First-principles data

r²SCAN+rVV10 on rev-vdW-DF2 geometries predicts that an ordered monolayer of the sulfonic acid C4H10O3S (R-SO3H → RSO3* + H*, R = butyl, H* on a surface anion) on clean (001) surface of monoclinic ZrO2 (3.73 molecules per square nanometre, with 1 in the computational cell) (remark: not checked against measurements; the surface may rebuild to a lower form) has a monolayer formation energy per molecule from the uncoated substrate and the vapor (negative values favorable) of -3.26 eV.